| crystal | space group | system | functional | remark | substitutional energy [eV] |
|---|---|---|---|---|---|
| Np₂Pt₂In intermetallic | #127 | Hf substituting for Np, substitution level 1/12 | PET-OMat-S (machine-learned potential) | not the ground state | -0.81 |
| Cd₂Zn₂S₃Se | #42 | Te substituting for S (site 2 of 2), substitution level 1/12 | MACE-MPA-0+D3(BJ) (machine-learned potential) | - | 1.13 |
| CuInSSe | #24 | Pb substituting for Cu, substitution level 1/8 | r2SCAN+SOC | doubtful: it includes the strain energy of another functional's geometry | 1.74 |
| Mo2GaC MAX phase | P63/mmc | Si substituting for Ga, 1 in 8 | r2SCAN+SOC | - | 0.04 |
| stannite copper cadmium tin sulphide | - | Si substituting for Cu, substitution level 1/8 | mBEEF | doubtful: it includes the strain energy of another functional's geometry | 1.73 |
| LaF3 | P-3c1 | Cl substituting for F (next to 6 F and 3 La), 1 in 54 | BEEF-vdW | doubtful: it includes the strain energy of another functional's geometry | 3.04 |
| Pb3Sn3SSe5 | P3m1 | Bi substituting for Sn (site 2 of 3), 1 in 12 | r2SCAN+rVV10+SOC | doubtful | 0.65 |
| δ′-Ti2N | I41/amd | Ge substituting for Ti, 1 in 20 | r2SCAN | - | 3.80 |
| Sc₅ZrRh₄ intermetallic | #123 | Ti substituting for Sc (site 1 of 3), substitution level 1/20 | PBEsol | - | 0.63 |
| ZrGe2O6 | C2/c | La substituting for Zr, 1 in 4 | HSE06 | doubtful: it includes the strain energy of another functional's geometry | 3.90 |
| Ti₂Pt₃Cu₃ intermetallic | #155 | Pd substituting for Pt, substitution level 1/12 | r2SCAN | - | 0.54 |
| HfIrCu₄ intermetallic | #216 | Pd substituting for Ir, substitution level 1/4 | r2SCAN | - | -0.29 |